Computed values

## orthorhombic MgGeN2 (Pna21, No. 33)
derived from the RPA on the volume (on r2SCAN's orbitals) results
theoretical density from the RPA equilibrium volume: 4.42 g/cc
expt.: density 4.41 g/cm³ (X-ray density, X-ray powder diffraction)